First-principles data

Y2BiO2 (space group I4/mmm)
functional: r²SCAN
density of electronic states g(E) within roughly 0.2 eV on either side of the Fermi level: 0.116 states/eV per atom